DFT results

cubic perovskite O3RbU by r²SCAN+rVV10 → bulk elastic modulus 148 GPa
palladium bismuth telluride Pd2BiTe (P-6m2) by r²SCAN+rVV10 → bulk elastic modulus 108 GPa
Ba5Si8O21 (Cc) by r2SCAN → bulk elastic modulus 59 GPa
distorted trirutile CrO6Ta2 by r²SCAN+U → bulk elastic modulus 170 GPa